CdSnAt4 (P21/m); r2SCAN+rVV10; average distance from Cd to its 6 nearest neighbors 3.110 Å; average distance from Sn to its 6 nearest neighbors 3.242 Å